Computed values

V_C–F_C in 4H-SiC (4H polytype, charge +2, C1 symmetry, atom: the defect's F, with 2 Si as neighbours) was studied in DFT (r2SCAN), where its Si–F–Si bond angle equals 125 °.